Simulation summary

| Compound | Symmetry | Case | Functional | Remark | E_f [eV/atom] |
|---|---|---|---|---|---|
| Mo3P | I-42m | - | DFT (r2SCAN) | - | -0.36 |
| CuF2 | - | 2D form | SevenNet-l3i5 (machine-learned potential) | - | -1.47 |
| tetragonal MgSn2ZnO4 | P4/nmm | - | DFT-LDA | doubtful: it includes the strain energy of another functional's geometry | -1.83 |
| CaCu2SnSe4 | I-4 | - | PBE+D3 | - | -0.59 |